According to HSE06, substitutional N on an O site near the amorphous SiO2/amorphous InGaZnO4 interface (at a depth of 6.5 Å in amorphous InGaZnO4 from interface 1, with 1 Ga, 1 In and 1 Zn nearest neighbors) (remark: one site in one model; a metastable level; the glass itself may hold the carrier; includes a wider rearrangement of the stack; not converged with the cell's size; an unsure charge correction; this method missed its lab check) has an E_t − E_v (+3/+2), a-InGaZnO4 of 2.25 eV, an E_c − E(+3/+2), amorphous InGaZnO4 of 0.37 eV, an E_t − E_v (+3/+2), a-SiO2 of 2.61 eV and an E_c − E(+3/+2), amorphous SiO2 of 4.86 eV.